First-principles data

[rev-vdW-DF2//r2SCAN+rVV10] non-crystalline SiO2 with 4.1 surface OH groups per square nanometer, reaction O-H* + HfCp2Cl2 → O-Hf(C5H5)2Cl* + HCl (HfCp2Cl2 = dichlorobis(cyclopentadienyl)hafnium) at a full inhibitor layer of acetic acid (bound by AcOH + OH* → C2H3O2* + H2O; 3.4 per nm²), less one molecule per cell,, 1.45 nm² cell (remark: not checked against measurements; an unconfirmed saddle; one patch of a glass that a learned potential made; the slab has a lower form): energy of the transition state with respect to the separated reactants = 0.18 eV, transition-state energy relative to the adsorbed state = 1.06 eV, ΔETS, inhibited minus uninhibited surface, each at its best site = 0.47 eV